First-principles data

Q: What does r²SCAN+rVV10 give for Cs2RbNbBr8 in #10?
A: The E_hull is 117 meV/atom, the E_coh is 3.19 eV per atom and the density ρ is 3.71 g cm⁻³.

Q: What does r²SCAN give for Na3Cr3USe8 in #166?
A: The heat of formation is -1.2 eV per atom.

Task: estimate the r²SCAN result for CoGeSe in P21.
Answer: shear elastic modulus 91.3 GPa, Young's modulus E 220 GPa, ν 0.20, density ρ 7.38 g cm⁻³, bulk modulus −V(∂P/∂V) 123 GPa and universal elastic anisotropy (AU) 0.40

Q: What does r²SCAN give for Sc2MgTiN in #123?
A: The minimum titanium–nitrogen bond distance d_min is 2.11 Å, the minimum scandium–nitrogen bond distance d_min is 2.24 Å and the minimum scandium–magnesium bond distance d_min is 3.08 Å.